Computed values

Calculations on an O atom (bonded to 1 In, 1 Ga and 1 Zn; 3.49 Å from the defect) at an O vacancy (charge +2; the missing O was bonded to 3 In; nearest metals In at 2.1 Å, In at 2.2 Å, In at 2.2 Å, Zn at 3.0 Å and In at 3.2 Å) in a-InGaZnO₄ with LAK on r2SCAN geometries (remark: such values missed their lab check; a learned potential made the glass) yield a quadrupole coupling C_Q of ¹⁷O of 4.77 MHz.